DFT results

At the r²SCAN+U+rVV10 level, Ni(NO3)2 [P-1] shows a density of 3.15 g/cm³ and an energy above competing phases of 30 meV/atom.
At the r²SCAN level, Sc2HfFe5Co [R-3m] shows a largest atomic moment of 2.61 μB, a magnetisation of 0.94 T, a size of the spin polarisation at Fermi level of 5 % and a lead of parallel spins over the best other order of 55 meV per magnetic atom.